Formula & Space group & System & Theory & Unit-cell parameter a [Å] & Lattice parameter c [Å] & D$_{calc}$ [g cm⁻³] & Mean NN distance [Å] & Shortest N–neighbor distance in the first coordination shell [Å] & Maximum distance from N to its first-shell neighbors [Å] \\
\hline
ordered In$_{0.5}$Ga$_{0.5}$N & P3m1, #156 & -1% biaxial strain in the (0001) plane & GGA-PBE & 3.364 & 5.593 & 6.438 & 2.010 & 1.943 & 2.194 \\